DFT results

Compound & Space group & Case & Functional & Result \\
\hline
RbNbO3 & R3m & - & DD-RSH-CAM with spin-orbit coupling & theoretical band gap 5.0 eV \\
ZnTiN2 & P3m1 & - & a fit to the RPA's screening (on r²SCAN's bands) & inverse range of the screening 1.46 Å⁻¹ \\
KYTe2 & R-3m, #166 & temperature: 300, grain: 50 & Boltzmann equation in PET-MAD, on a structure that the potential relaxed and DFT didn't & mean lattice thermal conductivity in grains of 50 nm at 300 K by the Boltzmann equation in a learned potential 2.21 W/(m K) \\
Sn2As & P-3m1, #164 & - & G₀W₀@r²SCAN & lifetime of electrons at 2 eV by G0W0 9.2 fs; inelastic mean free path of electrons at 2 eV by G0W0 14.3 nm; inelastic mean free path of electrons at 5 eV by G0W0 3.6 nm; lifetime of holes at 2 eV by G0W0 9.4 fs; inelastic mean free path of holes at 2 eV by G0W0 8.0 nm \\
Rb4LiSn8TeI3Br8Cl8 & P1 & - & HSEsol & density 4.04 g/cm³ \\
LiPaO3 & R-3c, #167 & - & r²SCAN & net moment 0.0 μB per atom \\
Ta3MnFe4Sb4 & P-43m & - & r²SCAN & theoretical band gap 0.6 eV \\
Hg8ZrTi7O24 & R3, #146 & - & r²SCANh & volume 12 Å³ per atom \\